Simulation summary

We ran HSE06 on rhombohedral BaSrO2 [R-3m, #166] and found that its calculated Eg is 4.01 eV.

When tetragonal Mg2ZnGa4 [I4/mmm, #139] is calculated with r2SCAN, the calculated Eg is 0.00 eV.

We ran HSE06 on AgNbN2 [R-3m] and found that its calculated Eg is 1.61 eV.

We ran HSE06 on tetragonal Pr2O2S [I4/mmm, #139] (remark: 4f levels left out) and found that its calculated Eg is 3.68 eV.

We ran r2SCAN on monoclinic NiSi3P4 [Cm, #8] and found that its calculated Eg is 0.11 eV.

We ran HSE06 on Ta2ReMn [Fm-3m] and found that its calculated Eg is 0.00 eV.

We ran r2SCAN+rVV10 on hexagonal Mo3Si4O8S6 [P-62m, #189] and found that its calculated Eg is 2.02 eV.

When cubic HgS [Pa-3, #205] is calculated with HSEsol, the calculated Eg is 0.00 eV. When HgS (red HgS, P3121) is measured, the band gap is 2.1 eV.

When orthorhombic PbSe4 [P212121, #19] is calculated with HSE06, the calculated Eg is 1.49 eV.

We ran HSE06 on monoclinic Cs6Ti2O7 [P21/c, #14] and found that its calculated Eg is 4.85 eV.

When Mg2Ni2H3 [Cmmm] is calculated with PBEsol, the calculated Eg is 0.00 eV.

When monoclinic Cs4Cu2Cd5S8 [C2, #5] is calculated with HSE06, the calculated Eg is 2.39 eV.

When rhombohedral CaW6O12 [R-3, #148] is calculated with HSE06, the calculated Eg is 2.23 eV.

When tetragonal CdF2 [P42/mnm, #136] is calculated with r2SCAN, the calculated Eg is 3.52 eV. Experimentally, CdF2 (Fm-3m) has a band gap of 8.0 eV (approximate).

When Sr6CaBi2F10 [I4/mmm] is calculated with r2SCAN, the calculated Eg is 0.00 eV.

When Ba3Al2Sb4 [Pnma] is calculated with HSE06, the calculated Eg is 1.08 eV.

When monoclinic Tl2BaO4 [P21/m, #11] is calculated with r2SCANh, the calculated Eg is 1.92 eV.

When monoclinic NbMn2P12 [C2/c, #15] is calculated with HSE06, the calculated Eg is 0.96 eV.

When rhombohedral K3NaTa4O12 [R3m, #160] is calculated with DD-RSH-CAM with spin-orbit coupling, the calculated Eg is 4.60 eV.

We ran r2SCAN on tetragonal PrW2Si2C [P4/mmm, #123] (remark: 4f levels left out) and found that its calculated Eg is 0.00 eV.

We ran GW (G0W0 from r2SCAN) on rhombohedral KScS2 [R-3m, #166] and found that its calculated Eg is 3.51 eV.

We ran r2SCAN+U on orthorhombic Fe2MoO6 [Pbcn, #60] and found that its calculated Eg is 1.75 eV.

When monoclinic TlPbTiTaS6 [P21/m, #11] is calculated with HSE06, the calculated Eg is 0.96 eV.

We ran HSE06 on rhombohedral MgMn4S5 [R-3m, #166] and found that its calculated Eg is 2.97 eV.